Computed values

Rb$_2$KUBr$_6$ [C2/m] / r2SCAN+U shifted to the HSE06 gap / refractive index n$_b$ at 589 nm: 1.73 / refractive index (589 nm, 50° from c): 1.73 / refractive index at 589 nm in a direction 16° from the a axis: 1.74
SrMgAsH [P4/nmm] / DFT-r2SCAN / Bader volume averaged over Sr sites: 19.8 Å³ / Bader volume averaged over Mg sites: 6.5 Å³ / Bader volume averaged over As sites: 43.4 Å³ / Bader volume averaged over H sites: 12.8 Å³
Ca$_2$Rh$_3$O$_8$ [C2/m] / DFT-r2SCAN / B$_0$: 136 GPa
La3Y2Ge3 [P63/mcm] / DFT-r2SCAN / average spin moment per La atom including induced moments: 0.64 Bohr magnetons / average spin moment per Y atom including induced moments: 0.27 Bohr magnetons
C14H17N5O [P-1] / r2SCAN+rVV10 / enthalpy of formation: 0.0 eV per atom
In$_8$GaSn$_2$ [Immm], 119Sn Mössbauer spectroscopy / DFT-r2SCAN / Sn Mössbauer shift δ (w.r.t. CaSnO$_3$ or SnO$_2$): 2.65 mm/s / nuclear quadrupole splitting of Sn: -0.25 mm/s / electric field gradient (EFG) V$_{zz}$ at tin nuclei: 2.67 ×10²¹ V/m² / EFG asymmetry (Sn): 0.94
Ca$_3$Pd$_2$Cu [Pnma] / DFT-r2SCAN / first-neighbor distance r(Pd–Cu): 2.53 Å / first-neighbor distance r(Ca–Cu): 2.94 Å
Tl$_5$GaS$_4$ [Pmmn] / r2SCAN+rVV10 / 6s-projected electron count per Tl site in the occupied bands: 1.7 / DOS-weighted average of E − E$_{VBM}$ over occupied Tl 6s states: -4.49 eV / 6p-projected electron count per Tl site in the occupied bands: 1.1 / 4s-projected electron count per Ga site in the occupied bands: 0.9 / DOS-weighted average of E − E$_{VBM}$ over occupied Ga 4s states: -7.59 eV / 4p-projected electron count per Ga site in the occupied bands: 1.7
ganomalite (Ca$_5$Pb$_9$MnSi$_9$O$_{33}$) / DFT-HSE06 / magnitude of the largest Mn magnetic moment within atomic spheres: 4.33 Bohr magnetons
Ag4FeF8 [C2/m] / r2SCAN+U / volume: 17 A^3/atom
BaZn$_2$Ga$_6$ [P4/mmm] / DFT-r2SCAN / distance between nearest zinc atoms: 2.49 Å / first-neighbor distance r(Zn–Ga): 2.67 Å / distance between nearest gallium atoms: 2.78 Å / first-neighbor distance r(Ba–Ga): 3.48 Å
HoPdSn [P$\bar{6}$2m] / DFT-r2SCAN / 5p-projected electron count per Sn site in the occupied bands: 2.9 / DOS-weighted average of E − E$_F$ over occupied Sn 5p states: -2.89 eV
Ti2ZnGa [P4/mmm] / DFT-r2SCAN / logarithmic derivative of the magnetic moment with respect to volume: 0.83 / bulk modulus B: 117 GPa
YGaBr [P$\bar{3}$m1] / r2SCAN+rVV10 / Y 4d partial density of states at the Fermi level per eV per Y atom: 0.40 / Ga 4s partial density of states at the Fermi level per eV per Ga atom: 0.008 / Ga 4p partial density of states at the Fermi level per eV per Ga atom: 0.074 / Br 4p partial density of states at the Fermi level per eV per Br atom: 0.037
ScTi2W [P4/mmm] / DFT-r2SCAN / D(E$_F$) with spin-orbit interaction: 0.90 per eV per atom / E$_{coh}$ with spin-orbit coupling: 5.13 eV per atom
CrMoO$_4$ [I4$_1$md] / r2SCAN+U / G: 113 GPa / elastic modulus: 291 GPa / ν: 0.29 / density ρ: 5.53 g/cm³ / bulk modulus B: 226 GPa / universal anisotropy index (5G_V/G$_R$ + K$_V$/K$_R$ − 6): 1.1
Hf$_3$Zr$_3$FeAl$_2$ [P$\bar{6}$2m] / DFT-r2SCAN / D(E$_F$) with spin-orbit interaction: 0.94 per eV per atom / E$_{coh}$ with spin-orbit coupling: 5.43 eV per atom
CuMo$_2$O$_7$ [P2/c] / DFT-r2SCAN / m$_e$*[001]: 2.5 mₑ / b-axis electron effective mass: 3.1 mₑ
Sr2YbSbO6 [P21/c] / DFT-r2SCAN / 5d-projected electron count per Yb site in the occupied bands: 1.3 / DOS-weighted average of E − E$_{VBM}$ over occupied Yb 5d states: -2.93 eV / 4f-projected electron count per Yb site in the occupied bands: 13 / DOS-weighted average of E − E$_{VBM}$ over occupied Yb 4f states: -1.33 eV / 5s-projected electron count per Sb site in the occupied bands: 0.7 / DOS-weighted average of E − E$_{VBM}$ over occupied Sb 5s states: -7.89 eV
Ti$_2$Co$_3$In [P4/mmm] / DFT-r2SCAN / CIE L*: 77 / a* value: 2 / b* coordinate in CIELAB colour space: 0.00 / CIELAB chroma C*: 2
Y$_3$Pd$_2$Si$_3$ [Cmcm] / DFT-r2SCAN (remark: metallic, and in good metals electrons carry most of the heat) / K/μ: 1.67 / longitudinal sound velocity v$_L$: 5.58 km s⁻¹ / shear-wave speed c$_s$: 3.22 km s⁻¹ / average speed of sound: 3.58 km s⁻¹ / T$_{Debye}$: 395 K / κ$_{min}$: 0.92 W m-1 K-1
KBa4As3O [I4/mcm] / r2SCAN+rVV10 / 3p-projected electron count per K site in the occupied bands: 6.0 / DOS-weighted average of E − E$_{VBM}$ over occupied K 3p states: -14.68 eV / 5p-projected electron count per Ba site in the occupied bands: 5.9 / DOS-weighted average of E − E$_{VBM}$ over occupied Ba 5p states: -12.96 eV / 4s-projected electron count per As site in the occupied bands: 1.8 / DOS-weighted average of E − E$_{VBM}$ over occupied As 4s states: -9.22 eV
La$_4$Ir$_4$Ge$_3$ [C2/c] / DFT-r2SCAN / 4s-projected electron count per Ge site in the occupied bands: 1.3 / DOS-weighted average of E − E$_F$ over occupied Ge 4s states: -9.27 eV / 4p-projected electron count per Ge site in the occupied bands: 2.8 / DOS-weighted average of E − E$_F$ over occupied Ge 4p states: -3.36 eV
Li2MgZrO4 [I-4m2] / DFT-r2SCAN / energy separation between the two highest valence bands: 0.39 eV
Zr$_2$PS [R3m] / DFT-r2SCAN / first-neighbor distance r(Zr–P): 2.56 Å / first-neighbor distance r(Zr–S): 2.70 Å
LuCo$_3$B$_2$ [P6/mmm] / DFT-r2SCAN / 5d-projected electron count per Lu site in the occupied bands: 2.3 / DOS-weighted average of E − E$_F$ over occupied Lu 5d states: -3.04 eV / 4f-projected electron count per Lu site in the occupied bands: 14 / DOS-weighted average of E − E$_F$ over occupied Lu 4f states: -4.12 eV / 3d-projected electron count per Co site in the occupied bands: 7.8 / DOS-weighted average of E − E$_F$ over occupied Co 3d states: -2.15 eV
Ca$_2$MgRuO$_6$ [C2/m] / DFT-r2SCAN / C11: 257 GPa / C12: 83.8 GPa / C13: 111 GPa / C22: 240 GPa / C23: 96.5 GPa / C33: 255 GPa
C$_{15}$H$_9$BrN$_2$O$_3$S [P$\bar{1}$] / r2SCAN+SOC / energy separation of the spin-split valence bands: 0.00 meV / linear spin-splitting coefficient for holes: 0.00 eV Å / conduction-band spin splitting: 0.00 meV / CB spin-splitting coefficient α: 0.00 eV Å
MgCd$_3$Te$_4$ [P$\bar{4}$3m] / DFT-HSE06 / calculated minimum direct band gap: 2.00 eV / calculated E$_{gap}$ with SO coupling: 1.70 eV / calculated minimum vertical band gap in the presence of SOC: 1.70 eV
RbAmGeS4 [P21] / r2SCAN+rVV10 shifted to the HSE06 gap / n$_∞$: 2.19 / high-frequency dielectric constant ε$_∞$: 4.78 / real refractive index (589 nm): 2.45 / long-wavelength birefringence: 0.148 / birefringence at 589 nm: 0.358 / direct absorption onset at α = 1 μm⁻¹: 2.10 eV
Gd$_2$Ge$_2$O$_7$ [P$\bar{1}$] / DFT-r2SCAN / G: 43.5 GPa / elastic modulus: 116 GPa / ν: 0.34 / density ρ: 6.56 g/cm³ / bulk modulus B: 116 GPa / universal anisotropy index (5G_V/G$_R$ + K$_V$/K$_R$ − 6): 1.3; vs experimental value: Gd2Ge2O7 (phase not stated): density = 6.7 g/cm³
CaPd2Au [R-3m] / DFT-r2SCAN / ω$_p$: 3.63 eV / root mean square (RMS) electron velocity on the Fermi surface: 5.02 ×10⁵ m/s / ρλ: 19.9 ×10⁻¹⁶ Ω m² / minimum plasma energy ħω_p: 3.41 eV / Drude plasma energy (maximum over directions): 4.02 eV / figure of merit ρλ along the optimal transport axis: 17.7 ×10⁻¹⁶ Ω m²